HSE06 on r2SCAN geometries gives a Ga atom (bonded to 4 O; 2.66 Å from the defect) (the higher in coupling of 2 such) at an O vacancy with two H 2.7 and 4.2 Å away (charge +2; as one H on metal and a hydroxyl; the missing O was bonded to 3 Ga; the metals nearest to the vacant site are Ga at 2.0 Å, Ga at 2.1 Å, Ga at 2.4 Å, Ga at 2.8 Å and Ga at 3.4 Å) in amorphous ternary oxide containing gallium and zinc in a mole ratio of 5 to 1 (remark: such values missed their lab check; a learned potential made the glass) a ⁷¹Ga NMR quadrupolar coupling parameter C_Q of 35.4 MHz.
r²SCAN gives a Ga atom (bonded to 4 O at 1.83 to 1.85 Å) in amorphous In-Ga-Zn oxide (In:Ga:Zn = 1:4:1) (defect-free, quenched sample 7) (remark: such values missed their lab check; a learned potential made the glass) a ⁷¹Ga NMR quadrupolar coupling parameter C_Q of 16.1 MHz and an asymmetry ηQ of the quadrupole coupling tensor of 0.21.
LAK on r2SCAN geometries predicts that a Ga atom (bonded to 4 O; 3.28 Å from the defect) at an O vacancy with one H 3.6 Å away (charge -1; as H on metal; the missing O was bonded to 2 Ga and 1 Zn; the metals nearest to the vacant site are Ga at 1.5 Å, Ga at 1.6 Å, Zn at 2.1 Å, Ga at 3.2 Å and Ga at 3.2 Å) in amorphous ternary oxide containing gallium and zinc in a mole ratio of 2 to 1 (remark: such values missed their lab check; a learned potential made the glass; metals trap two of the electrons; includes a lasting rearrangement of the glass) has a ⁷¹Ga NMR quadrupolar coupling parameter C_Q of -9.1 MHz.
HSE06 on r2SCAN geometries gives a Ga atom (bonded to 5 O at 1.86 to 2.10 Å) in amorphous ternary oxide containing indium and gallium in a mole ratio of 1 to 2 (non-defective cell, melt-quench realization 8) (remark: such values missed their lab check; a learned potential made the glass) a ⁷¹Ga NMR quadrupolar coupling parameter C_Q of 24.2 MHz.